r²SCAN run on AgTi3 (Pm-3n, cubic) finished: frequency of the lowest Γ-point optical mode (negative values denote imaginary frequencies) = 125.0 cm⁻¹
HSEsol run on Ta2Ge (I4/mmm, tetragonal), on the lattice of Ta2Sn finished: frequency of the lowest Γ-point optical mode (negative values denote imaginary frequencies) = 136.0 cm⁻¹